DFT results

Crystal & Case & Functional & Remark & Average magnitude of the ⁷¹Ga quadrupole coupling constant C_Q over all Ga atoms [MHz] & Mean absolute value of C_Q (eQV_zz/h) for ⁷¹Ga in the 28 GaO4 units [MHz] & Mean absolute value of C_Q (eQV_zz/h) for ⁷¹Ga in the 8 GaO5 units [MHz] \\
\hline
amorphous GaZnO_x (Ga/Zn = 1/1) & 36 Ga atoms, defect-free, quenched sample 4 & r²SCAN with semicore states & such values missed their lab check; a learned potential made the glass & 17.3 & 17.7 & 15.9 \\